AM05 gives LaTa2Fe3(110) (P4/mmm, #123) (thickness t = 8.6 Å) (remark: doubtful: it includes the strain energy of another functional's geometry) an E_surf of 2.2 J/m².

DFT-LDA gives FePtCu2(110) (P4mm, #99) (thickness t = 5.7 Å) an average DOS within approximately ±0.2 eV of the Fermi level of 0.686 states/eV per atom, a spin polarization P close to the Fermi level of -42.76 % and a largest atomic spin magnetic moment of 3.061 μ_B.

HSE06 hybrid DFT predicts that Pb2Sb2O4ICl (Amm2, #38) has a calculated electronic band gap of 2.8 eV.

r2SCAN+SOC gives TiSe(11-20) (P-6m2, #187) (thickness t = 10.1 Å) a workfunction of 3.8 eV.

DSH gives Ag2AuVTe4 (P-42m, #111) a calculated electronic band gap of 1.2 eV.

r2SCAN meta-GGA predicts that neutral antisite La on the Ti sublattice (LaTi) in SrLaTi2O6 (I-42m, #121) (pure-element reservoirs, 40-atom supercell) (remark: doubtful: the cell, or its vacuum, may be too small for this result) has a formation enthalpy of 3.0 eV.

DFT (PBEsol) predicts that Al substituting for Si in Hf2Si (I4/mcm) (1 in 8) has a substitutional energy of 1.6 eV.

v2-sregTM gives the (100) surface of In3Ga2P5 (I-4m2) (4.0 Å film) an electron affinity χ of 3.9 eV.